1. cubic Ba$_2$Sr$_2$Au$_3$ in I2$_1$3, cubic: r2SCAN+rVV10 bulk modulus K 31 GPa
2. tetragonal Fe$_5$In$_2$Si in I4/mmm, tetragonal: r2SCAN meta-GGA bulk modulus K 123 GPa
3. hexagonal Ti$_2$MoB$_6$ in P6/mmm, hexagonal: r2SCAN meta-GGA bulk modulus K 282 GPa
4. tetragonal Ba$_2$CuScO$_4$ in P4/mmm, tetragonal: r2SCAN+rVV10 bulk modulus K 101 GPa